crystal & space group & system & experimental value & functional & remark & result \\
\hline
Hf$_{4}$MoPd & No. 123 & - & - & PBEsol & - & elastic constant C33 193.3 GPa; elastic constant C44 29.15 GPa; Poisson's ratio (Hill average) 0.373; longitudinal speed of sound in a polycrystal 3.820 km/s; transverse speed of sound in a polycrystal 1.720 km/s; elastic Debye temperature 217.5 K \\
Cu$_{2}$Y$_{3}$(110) surface & No. 65 & 4.2 Å thick film & - & mBEEF & doubtful: it includes the strain energy of another functional's geometry & surface energy 1.19 J/m² \\
Ir$_{5}$Mo(100) surface & No. 12 & 12.2 Å thick film & - & r²SCAN+SOC & - & work function 4.85 eV \\
CdSbO2F & P21/m & - & - & LDA & doubtful & mean electron effective mass 0.81 electron masses \\
NiPd$_{2}$(001) surface & No. 139 & 10.9 Å thick film & - & PBEsol & - & density of states within about 0.2 eV of the Fermi level 1.483 states/eV per atom; spin polarisation near the Fermi level -69.74 %; largest spin moment on one atom 0.922 μB \\
Ca$_{2}$HN(001) surface & No. 227 & 12.5 Å thick film & - & HSE06 & - & electron affinity 1.22 eV \\
Ni$_{2}$Si$_{2}$Zr & No. 129 & hafnium incorporated on the zirconium sublattice (Hf$_{Zr}$), 1-in-8 replacement & - & r2SCAN & - & lattice constant a 3.805 Å; lattice constant c 9.301 Å; mean distance from the doped site to its 16 nearest neighbours 2.951 Å; change in volume per atom -0.235 % \\
La$_{3}$Ni$_{2}$Si$_{3}$ & No. 63 & - & - & r²SCAN+rVV10 & - & volume 21.7 Å³ per atom \\
Ni$_{3}$Si$_{4}$ & No. 166 & germanium incorporated on the silicon sublattice (Ge$_{Si}$) (6-fold site), 1-in-16 replacement & - & r²SCAN+rVV10 & - & substitution energy 0.25 eV \\
Al$_{5}$Co$_{2}$NiRu$_{2}$ & - & (11$\bar{2}$0) slab, slab thickness of about 8 Å, indexed in the ordered cell, Al atoms nearest the surface replaced with Si & - & PBEsol & - & work function 5.11 eV \\
Ga3Al4P2As5 & R3m & Se substituting for As (site 1 of 5), 1 in 15 & - & HSE06 & - & calculated widest gap near the Fermi level 1.696 eV; calculated gap between filled and empty levels 0.000 eV \\
BaSrMg12Zn8 & P-6m2 & - & - & r²SCAN+SOC & - & volume 21.5 Å³ per atom \\
Cu$_{3}$Rh(100) surface & No. 139 & 5.5 Å thick film & - & r²SCAN+SOC & - & density of states within about 0.2 eV of the Fermi level 0.997 states/eV per atom \\
PtS$_{6}$SnV & No. 8 & two-dimensional (2D) nanosheet, layer count 2 & - & HSE06+D3(BJ) & doubtful & calculated band gap 0.23 eV \\
Al$_{2}$Cr & - & (001) slab, t ≈ 12 Å, outermost Al atoms replaced with Ga & - & HSE06 & - & net magnetic moment 1.15 μB per atom \\
ilmenite-type CdO$_{3}$Sn & - & - & band gap 3.07 eV (ilmenite) & RS-DDH & - & calculated widest gap near the Fermi level 3.338 eV; calculated gap between filled and empty levels 3.338 eV \\
T′-CuLa$_{2}$O$_{4}$ & No. 139 & tantalum incorporated on the lanthanum sublattice (Ta$_{La}$), 1-in-10 replacement & - & PBEsol & - & density of states within about 0.4 eV of the Fermi level 0.091 states/eV per atom \\
Cu$_{2}$PtRh & No. 160 & - & - & r2SCAN & - & formation energy -0.04 eV per atom \\
HgZn2Te3 & Imm2 & (010) surface, 13.2 Å film & - & HSE06 & - & electron affinity 3.71 eV \\
TaPt & - & (110) film, about 9 Å thick ({11-22} on the underlying hexagonal axes) & - & WC & - & work function 4.53 eV \\
AuSn(110) surface & No. 221 & 9.9 Å thick film & - & PBEsol+D3(BJ) & - & density of states within about 0.2 eV of the Fermi level 0.434 states/eV per atom \\
MgPt5As & P4/mmm & Si substituting for As, 1 in 4 & - & MS0 & - & density of states within about 0.4 eV of the Fermi level 0.452 states/eV per atom \\
zircon-type CrLuO$_{4}$(110) surface & - & 9.9 Å thick film & - & PBEsol & - & net magnetic moment 0.17 μB per atom \\
IrAg2CuAl4 & P3m1 & - & - & SG4 & - & density of states within about 0.4 eV of the Fermi level 0.247 states/eV per atom \\